According to r2SCAN, the (10$\bar{1}$1) surface of Ge1 S2 [P3$_{2}$21] (thickness t = 8.0 Å) has an electron affinity χ of 5.54 eV. At the r2SCAN level, the (100) surface of Cd1 S3 Zn2 [Cmc2$_{1}$] (thickness t = 5.9 Å) shows an electron affinity χ of 3.55 eV. At the PBE level, the (110) surface of chalcopyrite LiInTe$_{2}$ (thickness t = 9.2 Å) shows an electron affinity χ of 3.93 eV. According to HSE06@PBE, the (11$\bar{2}$0) surface of Li2 Nb1 O6 Ta1 [R$\bar{3}$] (thickness t = 5.2 Å) has an electron affinity χ of 2.70 eV.